[DFT-HSE06] V3Mo2Rh (110) (P4/mmm), 4.3 Å thin film: workfunction = 4.5 eV
[HISS] Pd3Au4Cu (C2/m), (010) surface, 8.0 Å film: workfunction = 5.3 eV
[DFT-r2SCAN] LaIr2Ge2 (100) (P4/nmm), 6.4 Å thin film: workfunction = 3.9 eV
[WC] CoNi4Cu5 (100) (C2/m), 18.6 Å thin film: workfunction = 4.2 eV
[DFT-HSE06] Mn2Ir, (010) film, about 7 Å thick, with Co for the outermost Ir (remark: doubtful): workfunction = 3.6 eV
[mBEEF] HfTa2Al2, (100) thin film, roughly 11 angstroms thick, using the ordered phase's crystallographic axes, outermost aluminum atoms replaced by magnesium: workfunction = 3.9 eV
[SG4] Ta5W4Pd (101) (P4/mmm), 12.7 Å thin film: workfunction = 3.9 eV
[DFT-PBEsol] TaNiAl2 (110) (P4/mmm), 10.0 Å thin film: workfunction = 4.4 eV
[BLYP] ScPtPdIn (110) (F-43m), 4.6 Å thin film: workfunction = 3.3 eV
[DFT-PBEsol] VRu3Si2 (110) (P4/mmm), 4.1 Å thin film: workfunction = 4.9 eV
[DFT-PBEsol] NbRu2RhAl2 (P4mm), (110) surface, 4.3 Å film: workfunction = 4.7 eV
[DFT-HSE06] LuSn2 (001) (Cmcm), 10.6 Å thin film: workfunction = 4.0 eV
[DFT-r2SCAN] NiAgAl2 (110) (P4/mmm), 10.2 Å thin film: workfunction = 4.7 eV
[DFT-r2SCAN] CsCl-type CaHg (Pm-3m), (110) surface, 10.5 Å film: workfunction = 3.2 eV
[optB86b-vdW] Mg6IrPd2 (0001) (P-3m1), 8.5 Å thin film: workfunction = 3.2 eV
[HSE03] HfCo4Ge6 (001) (I-42m), 12.8 Å thin film: workfunction = 5.1 eV
[DFT-HSE06] W8Mo (110) (I4/mmm), 6.7 Å thin film: workfunction = 5.0 eV
[r²SCAN+SOC] MgRu2Ge2 (100) (I4/mmm), 8.4 Å thin film: workfunction = 4.5 eV
[DFT (LDA)] Mg8Pt2Bi3 (110) (Cmmm), 15.3 Å thin film: workfunction = 3.6 eV
[DFT-r2SCAN] CrCo5Ga4 (P4/mmm), (110) surface, 8.0 Å film (remark: doubtful): workfunction = 4.6 eV
[DFT-PBEsol] SrPd2GaSn (100) (P4/nmm), 4.6 Å thin film: workfunction = 3.4 eV
[DFT-r2SCAN] ZrAlMoN3 (110) (I4mm), 6.5 Å thin film: workfunction = 3.0 eV
[optPBE-vdW] CoPt, (001) thin film, t ≈ 7 Å, outermost Pt atoms replaced with Rh: workfunction = 5.2 eV
[r²SCAN+rVV10] Hf2NiCu3Al2 (11-20) (P3m1), 4.1 Å thin film: workfunction = 4.4 eV